Calculated properties

We ran DD-PBE0 on HSE06 geometries on Co on Si's site in 3C-SiC in F-43m (3C polytype, charge 0, spin 1/2, about Cs symmetry, nucleus: Si with 4 C at 1.86 to 1.89 Å, 3.13 Å from the atom with the most spin) (remark: the isotropic part lacks core polarization) and found that its Si-29 contact hyperfine constant is -19.6 MHz and its anisotropic ²⁹Si hyperfine constant b (A∥ = a + 2b) is -1.70 MHz.

We ran r²SCAN on HSE06 geometries on the Ge_Si–S_Si pair in silicon-I (charge +1, spin 1/2, about C3v symmetry, nucleus: Si with 3 Si at 2.35 Å and 1 Ge at 2.36 Å, 2.36 Å from the atom with the most spin, mean of 3 alike) (remark: the isotropic part lacks core polarization) and found that its Si-29 contact hyperfine constant is 11.2 MHz and its anisotropic ²⁹Si hyperfine constant b (A∥ = a + 2b) is 0.39 MHz.

We ran r²SCAN on HSE06 geometries on the F_i–O_i pair in zinc-blende Si0.5Ge0.5 (an ordered alloy, charge 0, spin 1/2, about Cs symmetry, nucleus: Si with 1 O at 1.62 Å, 1 F at 1.69 Å and 2 Ge at 2.37 Å, 2.85 Å from the atom with the most spin) (remark: this charge is never the stable one; sensitive to the k-mesh; the isotropic part lacks core polarization) and found that its Si-29 contact hyperfine constant is 7.79 MHz and its anisotropic ²⁹Si hyperfine constant b (A∥ = a + 2b) is -4.73 MHz.

We ran DD-PBE0 on HSE06 geometries on Ni on Hf's site in HfSiO4 in I41/amd (charge 0, spin 1, about C1 symmetry, nucleus: Si with 4 O at 1.61 to 1.64 Å, 3.58 Å from the atom with the most spin) (remark: the isotropic part lacks core polarization) and found that its Si-29 contact hyperfine constant is -5.24 MHz and its anisotropic ²⁹Si hyperfine constant b (A∥ = a + 2b) is -0.74 MHz.